Computed values

When CGeMn<sub>2</sub>Th (Cmcm) is calculated with r2SCAN, the ρ is 8.67 g cm⁻³, the energy above the convex hull of competing phases is -57 meV per atom, the cohesive energy of the solid is 5.28 eV atom⁻¹ and the Fermi-level density of states is 0.09 per eV per atom. We ran r2SCAN on MnPd<sub>2</sub> (Immm) and found that its ρ is 9.97 g cm⁻³, its cohesive energy of the solid is 4.22 eV atom⁻¹ and its Fermi-level density of states is 0.37 per eV per atom. We ran r2SCAN on CoMnRhSi (F-43m) and found that its ρ is 8.35 g cm⁻³, its energy above the convex hull of competing phases is 21 meV per atom, its cohesive energy of the solid is 5.11 eV atom⁻¹ and its Fermi-level density of states is 0.23 per eV per atom. We ran r²SCAN+rVV10 on Cl<sub>3</sub>Co<sub>2</sub>Cs<sub>8</sub>S<sub>5</sub> (Cm) and found that its ρ is 3.77 g cm⁻³, its energy above the convex hull of competing phases is 82 meV per atom and its cohesive energy of the solid is 3.40 eV atom⁻¹. When Br<sub>5</sub>Hg<sub>2</sub>Sc (C2/m) is calculated with r²SCAN+D4, the ρ is 5.69 g cm⁻³. We ran r2SCAN on F<sub>6</sub>FeNaSr (P2<sub>1</sub>2<sub>1</sub>2<sub>1</sub>) and found that its ρ is 3.61 g cm⁻³, its energy above the convex hull of competing phases is 2 meV per atom and its cohesive energy of the solid is 4.69 eV atom⁻¹. When LiNOTh (R-3m) is calculated with r2SCAN, the ρ is 8.03 g cm⁻³ and the cohesive energy of the solid is 6.02 eV atom⁻¹. Experimentally, O3RuSr (orthorhombic perovskite, Pnma) has a density of 6518 kg/m³. We ran r2SCAN on cubic O<sub>3</sub>RuSr and found that its ρ is 6.43 g cm⁻³, its energy above the convex hull of competing phases is 26 meV per atom, its cohesive energy of the solid is 5.35 eV atom⁻¹ and its Fermi-level density of states is 0.23 per eV per atom. We ran r²SCAN+rVV10 on BaHg<sub>2</sub>O<sub>4</sub>Sr (P-3m1) and found that its ρ is 6.65 g cm⁻³, its energy above the convex hull of competing phases is 13 meV per atom and its cohesive energy of the solid is 3.95 eV atom⁻¹. We ran r²SCAN+D3 on α-TiNI (Pmmn) and found that its ρ is 5.03 g cm⁻³ and its energy above the convex hull of competing phases is -3 meV per atom. When BaF<sub>3</sub>Rb (R-3) is calculated with r2SCAN, the ρ is 3.89 g cm⁻³ and the cohesive energy of the solid is 4.65 eV atom⁻¹. When Fe<sub>2</sub>RuV (F-43m) is calculated with r2SCAN, the ρ is 8.65 g cm⁻³, the energy above the convex hull of competing phases is 30 meV per atom, the cohesive energy of the solid is 5.22 eV atom⁻¹ and the Fermi-level density of states is 0.36 per eV per atom.